Calculated properties

r2SCAN with HSE06 band edges predicts that a VNi3/AlGaAs2(001) Schottky junction (remark: this method failed its lab check) has an electron barrier of 1.03 eV and a hole barrier of 0.71 eV.

r2SCAN with hybrid band edges predicts that a P0.8Y0.2O2.3/GaN stack (remark: a learned potential made the glass; this method failed a lab check: barrier for electrons) has an electron barrier of 4.526 eV.

r2SCAN with HSE06 band edges gives a LaZn4/InAlAs2(001) Schottky junction (remark: this method failed its lab check) an electron barrier of 0.27 eV and a hole barrier of 1.09 eV.

r2SCAN+rVV10 with HSE06 band edges predicts that AlB2-type ThNi2(10-10) deposited on orthorhombic SiS2(010) (remark: this method failed a lab check: a barrier's change between two metals on one substrate) has an electron barrier of 2.33 eV and a hole barrier of 1.55 eV.

r2SCAN+rVV10 with HSE06 band edges gives trigonal PtSe2(0001) deposited on β-Mg2V2O7(001) (remark: this method failed a lab check: a barrier's change between two metals on one substrate) an electron barrier of 0.83 eV and a hole barrier of 3.40 eV.

r2SCAN+rVV10 with HSE06 band edges gives Cu(001) in contact with delafossite-structured CuAlO2(01−12) an electron barrier of 1.73 eV.

r2SCAN+rVV10 with HSE06 band edges predicts that R-3m PdCoO2(0001) on R-3m KLaTe2(10-14) (remark: this method failed a lab check: a barrier's change between two metals on one substrate) has an electron barrier of 0.59 eV and a hole barrier of 1.37 eV.

r2SCAN with HSE06 band edges predicts that a NiSi/Si(100) Schottky junction, with segregated Se (remark: this method failed its lab check) has an electron barrier of 0.33 eV and a hole barrier of 0.79 eV.